Compound	Symmetry	Case	Theory	Density of electronic states g(E) within roughly 0.4 eV on either side of the Fermi level [states/eV per atom]
Mo2Zr2C3	R3m, rhombohedral	neutral Zr-site vacancy (VZr) (6-fold site), periodic cell with 28 atoms	OFR2	0.515